[r2SCAN] PaTi2O2 [Cmmm]: magnetic moment = 0.0 μ_B/atom
[r2SCAN] LiDyS2 [P63mc] (remark: 4f moments left out): magnetic moment = 0.0 μ_B/atom
[r2SCAN] monoclinic Li2MgGeS4 [Pc]: magnetic moment = 0.0 μ_B/atom
[r2SCAN] Ba2CaMn2Bi2O2 [I4/mmm]: magnetic moment = 0.0 μ_B/atom
[r2SCAN] orthorhombic Mg2TcO4 [Imma]: magnetic moment = 0.4 μ_B/atom
[r2SCAN+U] monoclinic MgFeF6 [C2] (remark: the magnetic order is undecided): magnetic moment = 0.0 μ_B/atom
[r2SCAN+U] NbVF6 [P-1]: magnetic moment = 0.5 μ_B/atom
[PBE] orthorhombic Cs2CuF4 [Cmce]: magnetic moment = 0.1 μ_B/atom